Simulation summary

compound; symmetry; case; experiment; method; remark; electron effective mass [electron masses]
ordered Cd0.8Zn0.2Se; I-4m2, No. 119; -; -; r²SCAN; -; 0.10
ordered K0.5Na0.5NbO3; R3, No. 146; -; -; SCAN; -; 0.83
Ba3ZrTi2O9; Pmm2, No. 25; at 3 GPa; -; r2SCAN+rVV10; -; 0.82
BrF3; Cmc2_1, No. 36; +3% uniaxial strain along [001]; -; PBEsol+D3; -; 1.74
rutile ZnF2; P4_2/mnm, No. 136; +0.8% biaxial strain in the (001) plane; -; GGA-PBE; -; 0.43
BaSrZrSnO6; P4_2/mmc, No. 131; -; -; r²SCAN; doubtful; 0.50
19H-SiC; -; +1.5% biaxial strain in the (11-20) plane; unstrained SiC (phase not stated): electron mass 0.6 m_e; GGA-PBEsol; -; 0.41
10H-ZnS; P6_3mc, No. 186; +1.6% biaxial strain in the (0001) plane, other dimensions held; unstrained ZnS (phase not stated): electron mass 0.28 m_e (300 K); GGA-PBE; -; 0.16
alpha-GaPO4; -; +2% biaxial strain in the (0001) plane, other dimensions held; -; GGA-PBE; -; 0.52
SnGe2SiO8; Pm; -4.5% uniaxial strain along [010]; -; GGA-PBEsol; -; 0.29
ordered GeS0.25Se0.75; Cc, No. 9; -; -; rev-vdW-DF2; -; 0.25
ordered BaZr0.5Ti0.5O3; P4/mmm, No. 123; at 4 GPa; -; PBE+U; -; 0.61
RuO4; C2/c; -; -; r2SCAN+rVV10; -; 2.36
MgS; P6_3mc, No. 186; -; -; GGA-PBEsol; -; 0.25
CrAl3O6; R3, No. 146; at 3 GPa; -; SCAN; doubtful: the k-points may have missed a band edge, or a crossing of bands; 3.06
Pb3SeO6; Cmcm, No. 63; on the lattice of Pb3SO6; -; r²SCAN; -; 0.49
Ge2NPO; Cc, No. 9; -; -; GGA-PBEsol; -; 0.27
forsterite (Mg2SiO4); Pnma; +1.6% uniaxial strain along [100], other dimensions held; -; GGA-PBEsol; -; 0.40
Mg5Ge3O8; Cm, No. 8; at 1 GPa; -; GLLB-SC; -; 0.65
Ti2PtNiSn2; R3m, No. 160; -; -; GGA-PBE; -; 1.41
MgZn5O6; Cm, No. 8; +1.6% biaxial strain in the (001) plane, other dimensions held; -; DFT-LDA; -; 0.17
InGa3Se4; Cm; -; -; r2SCAN+D3(BJ); -; 0.14
CaPbTi2O6; P4/mmm, No. 123; -; -; GGA-PBEsol; doubtful; 0.59
ZrSn3S8; R-3m, No. 166; +1.6% uniaxial strain along [0001], other dimensions held; -; WC; -; 0.54
Pb3STe2; I4/mmm; +1.6% biaxial strain in the (001) plane, other dimensions held; -; r²SCAN; -; 0.21
ordered Sc0.4In0.2Al0.4N; I4/mmm, No. 139; +2% uniaxial strain along [001]; -; GGA-PBEsol; -; 0.26
ordered SrHf0.5Ti0.5O3; I4/m, No. 87; -; -; GGA-PBEsol; doubtful; 0.77
SnSi2Ge3; C222_1, No. 20; -; -; GLLB-SC; -; 0.28
In4Al2P3As3; Cm, No. 8; -; -; r²SCAN; -; 0.10
YInN2; P4/nmm, No. 129; -; -; WC; -; 0.27
BiSbSe3; -; 2D form, +0.75% biaxial strain in its plane; -; GGA-PBEsol; -; 0.11
MgZn4S5; R3m; +1.5% biaxial strain in the (0001) plane; -; PBE+D3; -; 0.19